PtZn₄Ag₄ (space group #8); HISS (remark: doubtful: the cell and its end members may not have kept one structure); energy of mixing from PtZn8 and PtAg8 in the I4/mmm structure: -50.53 meV/atom